HISS run on monoclinic HfO2 in P21/c, interstitial Hf, net spin 1 μB at charge +3 and 0 μB at charge +2 (remark: the host also self-traps holes; such values missed their lab check) finished: vertical luminescence energy for valence-band hole capture, initial defect charge +2 = 3.77 eV, vertical valence-band-to-defect transition energy, initial charge +3 = 5.50 eV
r2SCAN run on Si, Ta_Si, spin magnetic moments of 0 and 1 μB in charge states +1 and 0, respectively (remark: such energies were too low in their lab check) finished: vertical emission energy for radiative capture of an electron by the defect in charge state +1 = 0.15 eV, vertical electron photoionization energy of the defect in charge state 0 = 0.72 eV, vertical valence-band-to-defect transition energy, initial charge +1 = 0.62 eV
HISS run on α-quartz SiO2 in P3221, As on Si's site, net spin 0 μB at charge +1 and 1 μB at charge 0 (remark: one charge is never the lowest (negative U); such values missed their lab check) finished: vertical emission energy for radiative capture of an electron by the defect in charge state +1 = 0.87 eV, vertical electron photoionization energy of the defect in charge state 0 = 6.78 eV, vertical luminescence energy for valence-band hole capture, initial defect charge 0 = 2.20 eV, vertical valence-band-to-defect transition energy, initial charge +1 = 8.10 eV
r2SCAN run on 4H-SiC in P63mc, interstitial Ta, net spin 1 μB at charge +2 and 0 μB at charge +1 (remark: such energies were too low in their lab check) finished: vertical emission energy for radiative capture of an electron by the defect in charge state +2 = 1.04 eV, vertical electron photoionization energy of the defect in charge state +1 = 1.64 eV, vertical luminescence energy for valence-band hole capture, initial defect charge +1 = 0.96 eV, vertical valence-band-to-defect transition energy, initial charge +2 = 1.57 eV
DD-r²SCAN run on wurtzite GaN in P63mc, Mn on Ga's site next to a vacancy of Ga, net spin 1 μB at charge +2 and 2 μB at charge +1 (remark: the spin is unsure; may be a broken-symmetry spin state; such values missed their lab check) finished: vertical emission energy for radiative capture of an electron by the defect in charge state +2 = 2.18 eV, vertical electron photoionization energy of the defect in charge state +1 = 3.51 eV, vertical luminescence energy for valence-band hole capture, initial defect charge +1 = 0.18 eV, vertical valence-band-to-defect transition energy, initial charge +2 = 1.51 eV
DD-r²SCAN run on beta-Si3N4 in P63/m, Os on Si's site, net spin 1 μB at charge +1 and 0 μB at charge 0 (remark: such values missed their lab check) finished: vertical emission energy for radiative capture of an electron by the defect in charge state +1 = 4.22 eV, vertical electron photoionization energy of the defect in charge state 0 = 5.62 eV, vertical luminescence energy for valence-band hole capture, initial defect charge 0 = 1.33 eV, vertical valence-band-to-defect transition energy, initial charge +1 = 2.74 eV
HISS run on HfZrO4 in Pc, vacancy of O, on the O site with 2 Hf + 2 Zr neighbours at a mean 2.19 Å, net spin 0 μB at charge 0 and 1 μB at charge -1, in a metastable form at charge 0 (remark: the host also self-traps holes; such values missed their lab check) finished: vertical luminescence energy for valence-band hole capture, initial defect charge -1 = 4.88 eV
HSE06 run on InGaZnO4 in P2/m, vacancy of Ga next to a vacancy of O, with its cations ordered, on the O site with 2 Ga + 2 Zn neighbours at a mean 1.99 Å, net spin 1 μB at charge +2 and 2 μB at charge +1, in a metastable form at charge +2 (remark: may be a broken-symmetry spin state; one charge is never the lowest (negative U); such energies were too low in their lab check) finished: vertical emission energy for radiative capture of an electron by the defect in charge state +2 = 1.70 eV, vertical valence-band-to-defect transition energy, initial charge +2 = 1.32 eV
r2SCAN run on corundum (Al₂O₃), Coᵢ, total magnetic moment 2 μB for q = +3 and 3 μB for q = +2, metastable configuration at q = +3 (remark: a lower electronic state was found; such energies were too low in their lab check) finished: vertical emission energy for radiative capture of an electron by the defect in charge state +3 = 5.18 eV, vertical valence-band-to-defect transition energy, initial charge +3 = 1.97 eV
r2SCAN run on monoclinic ZrO₂, S_O, O site with Zr coordination number 3 and average bond distance 2.09 Å, supercell moment 0 μB for charge +6, 1 μB for charge +5, metastable atomic arrangement for charge +6 (remark: it has rearranged away from the named sites; one charge is never the lowest (negative U); an unsure charge correction; such energies were too low in their lab check) finished: vertical emission energy for radiative capture of an electron by the defect in charge state +6 = 0.75 eV
DD-r²SCAN run on β-Ga2O3 in C2/m, C on O's site, on the O site with 3 Ga neighbours at a mean 1.87 Å, net spin 0 μB at charge +2 and 1 μB at charge +1, in a metastable form at charge +2 (remark: one charge is never the lowest (negative U); a lower electronic state was found; such values missed their lab check) finished: vertical emission energy for radiative capture of an electron by the defect in charge state +2 = 1.83 eV, vertical electron photoionization energy of the defect in charge state +1 = 5.03 eV